Simulation summary

## FeTi2(PO4)3 (space group R-3c), (01-12) face, top layer half a plane of Fe, then O
r2SCAN results
Δz of surface Fe (positive away from the slab center): -0.77 Å